DFT results

[r2SCAN] rhombohedral CuGa4MnSe8 (R3m, rhombohedral), in the CuIn4MnSe8 lattice: avg. NN distance rNN = 2.578 Å, first-shell ⟨d⟩ at the Ga site = 2.680 Å
[PET-OMAD-S (machine-learned potential)] monoclinic ordered In0.8Al0.1Ga0.1As (Cm, monoclinic), uniaxially strained by -1% along [010]: cell volume per atom = 27.0 Å3/atom
[PET-MAD-S 1.6 (machine-learned potential)] SbGa3P4 (P3m1): enthalpy of formation = -0.22 eV atom⁻¹
[HSE03] trigonal TaSiGe (P3_112, trigonal), uniaxially strained by -2.4% along [0001]: electronic density of states near the Fermi level (within about 0.2 eV) = 0.289 states/eV per atom, strain energy = 12.96 meV/atom, uniaxial stress (+ tensile, − compressive) = -11.73 GPa
[HSE06] Cs2RbLaF6 (Fm-3m): ρ_calc = 3.988 g/cm3, avg. NN distance rNN = 2.597 Å, length of lattice vector a = 10.02 Å, mean La-site bond distance (CN = 6) = 2.311 Å
[r2SCAN] orthorhombic Ag2SiSeTe2 (Cmc2_1, orthorhombic), biaxially strained by +0.8% in the (100) plane: length of lattice vector a = 13.01 Å, unit-cell parameter b = 7.565 Å, lattice parameter c = 6.962 Å, ρ_calc = 5.602 g/cm3, avg. NN distance rNN = 2.514 Å, minimum distance from Si to its nearest neighbors = 2.362 Å
[PBEsol] triclinic AlAsSSe3 (P1, triclinic), uniaxially strained by +0.8% along [010]: cell volume per atom = 25.4 Å3/atom
[r2SCAN] orthorhombic Ta4Ru2CoCu (Amm2, orthorhombic): ρ_calc = 14.26 g/cm3, avg. NN distance rNN = 2.678 Å, length of lattice vector a = 3.092 Å, unit-cell parameter b = 6.330 Å, lattice parameter c = 12.47 Å, mean Ta-site bond distance (CN = 14) = 2.887 Å